DFT results

- BaLiP (space group P6_3/mmc): r2SCAN mass density 3.77 g/cm³, E_hull (compound itself excluded from the hull) -39 meV per atom, cohesive energy per atom 3.44 eV/atom
- La2O2Te (space group I4/mmm): r2SCAN mass density 6.47 g/cm³, E_hull (compound itself excluded from the hull) -219 meV per atom, cohesive energy per atom 6.46 eV/atom
- MgCu2Li2Si4O12 (space group P-1): r2SCAN+U mass density 3.63 g/cm³, E_hull (compound itself excluded from the hull) 10 meV per atom
- Ni3MgP2 (space group C2/m): r2SCAN mass density 5.84 g/cm³, E_hull (compound itself excluded from the hull) -2 meV per atom, cohesive energy per atom 4.34 eV/atom, DOS at the Fermi level 0.43 per eV per atom
- Sc2La2Si2O (space group I4/mmm): PBEsol mass density 5.02 g/cm³, E_hull (compound itself excluded from the hull) -65 meV per atom, DOS at the Fermi level 0.76 per eV per atom
- La5P4Te (space group Immm): r2SCAN+rVV10 mass density 5.46 g/cm³, E_hull (compound itself excluded from the hull) 20 meV per atom, cohesive energy per atom 5.63 eV/atom, DOS at the Fermi level 0.23 per eV per atom
- wolframite-type TaGaO4: r2SCAN mass density 8.22 g/cm³, E_hull (compound itself excluded from the hull) -15 meV per atom, cohesive energy per atom 6.38 eV/atom
- Sc2Pt2O7 (space group Fd-3m): r2SCAN mass density 8.20 g/cm³, E_hull (compound itself excluded from the hull) -57 meV per atom, cohesive energy per atom 5.72 eV/atom
- NbZrC2 (space group R-3m): PBEsol mass density 7.33 g/cm³, E_hull (compound itself excluded from the hull) -3 meV per atom, DOS at the Fermi level 0.31 per eV per atom
- Re2MoTi (space group Fm-3m): r2SCAN mass density 14.24 g/cm³, E_hull (compound itself excluded from the hull) -30 meV per atom, cohesive energy per atom 6.61 eV/atom, DOS at the Fermi level 0.32 per eV per atom
- Zn5Au5Sr2 (space group Pmmm): r2SCAN mass density 10.43 g/cm³, E_hull (compound itself excluded from the hull) 39 meV per atom, cohesive energy per atom 2.82 eV/atom, DOS at the Fermi level 0.35 per eV per atom
- Cu6Ni5 (space group C2/m): r2SCAN mass density 9.31 g/cm³, E_hull (compound itself excluded from the hull) 50 meV per atom, cohesive energy per atom 4.19 eV/atom, DOS at the Fermi level 0.82 per eV per atom
- HfCs2O3 (space group Cmcm): r2SCAN mass density 6.33 g/cm³, E_hull (compound itself excluded from the hull) -71 meV per atom, cohesive energy per atom 5.40 eV/atom
- Mo2Si (space group I4/mcm): r2SCAN mass density 8.44 g/cm³, E_hull (compound itself excluded from the hull) 61 meV per atom, cohesive energy per atom 5.62 eV/atom, DOS at the Fermi level 0.72 per eV per atom
- In4GeSb2Te (space group I-42m): r2SCAN mass density 5.51 g/cm³, E_hull (compound itself excluded from the hull) -1 meV per atom, cohesive energy per atom 2.85 eV/atom
- SnOHCl (space group C2/m): r2SCAN+rVV10 mass density 4.16 g/cm³, E_hull (compound itself excluded from the hull) 23 meV per atom, cohesive energy per atom 3.71 eV/atom
- Hf3MgN4 (space group R-3m): r2SCAN mass density 11.25 g/cm³, E_hull (compound itself excluded from the hull) 53 meV per atom, cohesive energy per atom 6.82 eV/atom, DOS at the Fermi level 0.20 per eV per atom
- AlHg2CuSe4 (space group I-4): r2SCAN+rVV10 mass density 6.75 g/cm³, E_hull (compound itself excluded from the hull) 7 meV per atom, cohesive energy per atom 3.00 eV/atom
- GaAlO3 (space group R-3): r2SCAN mass density 5.30 g/cm³, E_hull (compound itself excluded from the hull) 13 meV per atom, cohesive energy per atom 5.68 eV/atom
- Al3GaCo3 (space group R-3m): r2SCAN mass density 6.06 g/cm³, E_hull (compound itself excluded from the hull) 111 meV per atom, cohesive energy per atom 4.32 eV/atom, DOS at the Fermi level 0.37 per eV per atom
- TlPt2Sb3 (space group Pm): r2SCAN mass density 10.95 g/cm³, E_hull (compound itself excluded from the hull) 53 meV per atom, cohesive energy per atom 3.89 eV/atom, DOS at the Fermi level 0.46 per eV per atom
- Co2Ta4C (space group Fd-3m): r2SCAN mass density 14.46 g/cm³, E_hull (compound itself excluded from the hull) 24 meV per atom, cohesive energy per atom 7.33 eV/atom, DOS at the Fermi level 0.59 per eV per atom
- Al2CuCa2 (space group Immm): r2SCAN mass density 2.86 g/cm³, E_hull (compound itself excluded from the hull) 47 meV per atom, cohesive energy per atom 3.30 eV/atom, DOS at the Fermi level 0.44 per eV per atom
- Ru2LaGe2 (space group I4/mmm): r2SCAN+rVV10 mass density 8.68 g/cm³, E_hull (compound itself excluded from the hull) -122 meV per atom, cohesive energy per atom 5.89 eV/atom, DOS at the Fermi level 0.38 per eV per atom